{"formula": "Pd2Si", "sg": "P-62m", "observed": "resistivity 30 μΩ cm (single crystal, high-purity bulk)", "xc": "r²SCAN", "electron-phonon resistivity at 300 K [micro-ohm cm]": 21.8}
{"formula": "NiAlGe", "sg": "F-43m", "xc": "r²SCAN", "electron-phonon resistivity at 300 K [micro-ohm cm]": 7.4}
{"formula": "Zr6Si2P", "sg": "P-62m", "case": "on the lattice of Zr6Al2P", "xc": "PBEsol", "electron-phonon resistivity at 300 K [micro-ohm cm]": 33.6}
{"formula": "MgTaCu₂", "sg": "#47", "xc": "PBEsol", "electron-phonon resistivity at 300 K [micro-ohm cm]": 15.4}
{"formula": "Nb₂GaP", "sg": "#166", "case": "at the lattice parameters of Zr₂GaP", "xc": "PBEsol", "electron-phonon resistivity at 300 K [micro-ohm cm]": 70.3}
{"formula": "L12 YPd3", "sg": "Pm-3m", "xc": "PBEsol", "electron-phonon resistivity at 300 K [micro-ohm cm]": 10.4}
{"formula": "SrAu₅Zn", "sg": "#119", "xc": "PBEsol", "electron-phonon resistivity at 300 K [micro-ohm cm]": 24.5}
{"formula": "Ni₂AgIn₃", "sg": "#65", "xc": "PBEsol", "electron-phonon resistivity at 300 K [micro-ohm cm]": 10.3}
{"formula": "TaNbB₄", "sg": "#51", "case": "(2,2) superlattice", "xc": "r²SCAN", "electron-phonon resistivity at 300 K [micro-ohm cm]": 11.4}
{"formula": "Cu₂AuIn₂", "sg": "#156", "case": "at the lattice parameters of Ni₂AuIn₂", "xc": "r²SCAN", "electron-phonon resistivity at 300 K [micro-ohm cm]": 6.5}
{"formula": "Y₃C₂", "sg": "#164", "xc": "r²SCAN", "remark": "doubtful", "electron-phonon resistivity at 300 K [micro-ohm cm]": 39.9}
{"formula": "YNiGa2", "sg": "R-3m", "case": "on the lattice of YNiSi2", "xc": "r²SCAN", "electron-phonon resistivity at 300 K [micro-ohm cm]": 21.0}
{"formula": "face-centered tetragonal indium", "case": "uniaxial strain ∥ [110]: +1.6%, transverse dimensions constant", "observed": "unstrained In (body-centred tetragonal, I4/mmm): resistivity 8.37 μΩ cm (293 K)", "xc": "r²SCAN", "electron-phonon resistivity at 300 K [micro-ohm cm]": 11.8}
{"formula": "TaB3", "sg": "C2/m", "case": "on the lattice of VB3", "xc": "r²SCAN", "electron-phonon resistivity at 300 K [micro-ohm cm]": 6.5}
{"formula": "PtNi₃Al₄", "sg": "#65", "xc": "r²SCAN", "electron-phonon resistivity at 300 K [micro-ohm cm]": 10.0}
{"formula": "Pt₃Cd", "sg": "#123", "xc": "PBEsol", "electron-phonon resistivity at 300 K [micro-ohm cm]": 13.9}